DFT results

HSE predicts that a manganese–vacancy defect pair (Mn_Ga–v_Ga) in alpha-gallium nitride (charge -2, spin 3/2, about Cs symmetry, nucleus: Ga with 4 N at 1.94 to 1.95 Å, 3.2 Å from the atom with the most spin, mean of 2 alike, the lower in isotropic coupling's size of 2 such) (remark: may be spin-contaminated; the isotropic part lacks core polarization) has a smallest-magnitude principal value of the ⁶⁹Ga hyperfine tensor of 12.9 MHz, a ⁶⁹Ga principal hyperfine coupling constant (second largest in magnitude) of 13.8 MHz and a ⁶⁹Ga A-tensor eigenvalue of largest magnitude of 16.2 MHz.
HSE gives C on As's site next to a vacancy of As in zinc-blende GaAs (F-43m) (charge +1, spin 1/2, about Cs symmetry, nucleus: Ga with 3 As at 2.44 to 2.45 Å, with the most spin) (remark: this charge is never the stable one; the isotropic part lacks core polarization) a smallest-magnitude principal value of the ⁶⁹Ga hyperfine tensor of 590 MHz, a ⁶⁹Ga principal hyperfine coupling constant (second largest in magnitude) of 591 MHz and a ⁶⁹Ga A-tensor eigenvalue of largest magnitude of 787 MHz.